YTi<sub>2</sub>Rh<sub>3</sub> (P4/mmm); PET-OMat-S (machine-learned potential); frequency of the lowest Γ-point optical mode (negative values denote imaginary frequencies) 68.50 cm-1